Calculated properties

[HSE06] Ti3SnH (Pm-3m), neutral Sn-on-Ti antisite, 35-atom cell, from the pure elements (remark: doubtful: it includes the strain energy of another functional's geometry): ΔE_f = 0.9 eV